According to r2SCAN+rVV10, the (100) surface of MgSi2B2O8 [P-1] has an ionization energy of 7.59 eV.
At the DFT (r2SCAN) level, the (11-20) surface of InAlN2 [P3m1] shows an ionization energy of 5.33 eV.
At the DFT (r2SCAN) level, the (121) surface of PtS [P42/m] shows an ionization energy of 5.61 eV.
According to DFT (r2SCAN), the (100) surface of La7YCu16O32 [C2] has an ionization energy of 4.68 eV.
At the DFT (r2SCAN) level, the (110) surface plane of Gd$_3$FeO$_6$ (gadolinium iron oxide) [Cmc2$_1$] shows an ionization energy of 4.68 eV.
At the r2SCAN+rVV10 level, the (0001) surface of MgBe2As2 [P-3m1] shows an ionization energy of 4.71 eV.
According to DFT (r2SCAN), the (100) surface plane of ZnAl$_2$Se$_2$S$_2$ [C2] has an ionization energy of 6.24 eV.
At the DFT (r2SCAN) level, the (102) surface plane of famatinite InGa$_3$As$_4$ shows an ionization energy of 5.15 eV.
In the lab, AlAs (F-43m) shows an ionisation energy of 6 eV. At the r2SCAN+rVV10 level, the (110) surface plane of AlAs (aluminum arsenide) shows an ionization energy of 5.63 eV.
At the r2SCAN+rVV10 level, the (0001) surface of Mn2Ga2S5 [P-3m1] shows an ionization energy of 4.69 eV.
At the DFT (r2SCAN) level, the (010) surface of NaBi3O4Br2 [Cmcm] shows an ionization energy of 6.68 eV.
According to r2SCAN+rVV10, the (110) surface plane of In$_2$BiSb (indium bismuth antimonide) [I$\bar{4}$2d] has an ionization energy of 4.49 eV.
According to DFT (r2SCAN), the (100) surface plane of RhNbO$_4$ (rhodium niobium oxide) [I4$_1$md] has an ionization energy of 6.29 eV.
At the r2SCAN+U level, the (110) surface plane of MgFeGaO$_4$ (magnesium iron gallium oxide) [P4$_1$22] shows an ionization energy of 5.28 eV.
At the r2SCAN+rVV10 level, the (11$\bar{2}$0) surface plane of ZnAlSbS [R3m] shows an ionization energy of 5.05 eV.
According to DFT (r2SCAN), the (100) surface of Sr2P2S6 [P21/c] has an ionization energy of 6.12 eV.
According to DFT (r2SCAN), the (100) surface plane of BiMn$_2$O$_5$ (bismuth manganese oxide) [Pbam] has an ionization energy of 5.57 eV.
According to r2SCAN+rVV10, the (0001) surface of ilmenite-type TiSnO3 [R-3] has an ionization energy of 4.91 eV.
According to DFT (r2SCAN), the (10-10) surface of Zn2InGaO5 [P63/mmc] has an ionization energy of 6.32 eV.
At the DFT (r2SCAN) level, the (001) surface plane of PbFCl-type LaOCl shows an ionization energy of 7.49 eV.
According to r2SCAN+rVV10, the (10$\bar{2}$) surface plane of CaGa(HAsO$_4$)(AsO$_4$)·2H$_2$O [P2$_1$] has an ionization energy of 6.83 eV.
At the r2SCAN+rVV10 level, the (100) surface of Cs5P2I2 [Cmce] shows an ionization energy of 3.06 eV.
According to DFT (r2SCAN), the (111) surface of ZnAs [Pbca] has an ionization energy of 4.57 eV.
At the DFT (r2SCAN) level, the (100) surface plane of LiSmS$_2$ (lithium samarium sulfide) [I4$_1$/amd] (remark: 4f levels left out) shows an ionization energy of 5.50 eV.
According to r2SCAN+rVV10, the (11$\bar{1}$) surface plane of LaSbO$_4$ [P2$_1$/c] has an ionization energy of 6.61 eV.
According to r2SCAN+rVV10, the (110) surface plane of chalcopyrite MgSnP$_2$ has an ionization energy of 5.68 eV.
At the DFT (r2SCAN) level, the (001) surface of CuAl2AsSe2 [I-4m2] shows an ionization energy of 4.94 eV.
At the DFT (PBEsol) level, the (10$\bar{1}$0) surface plane of CuCoO$_2$ (copper cobalt oxide) [P6$_3$/mmc] (NSP calculation) shows an ionization energy of 4.89 eV.
According to r2SCAN+rVV10, the (001) surface of KAg2SbS4 [I-42m] has an ionization energy of 5.42 eV.
According to DFT (r2SCAN), the (102) surface plane of ordered Ba0.5Ca0.5O [Pnma, #62] has an ionization energy of 3.33 eV.
At the DFT (r2SCAN) level, the (100) surface plane of gamma-LiAlO$_2$ shows an ionization energy of 5.71 eV.
At the r2SCAN+rVV10 level, the (001) surface plane of Ba$_3$AlSb$_3$ (barium aluminum antimonide) [Cmce] shows an ionization energy of 3.34 eV.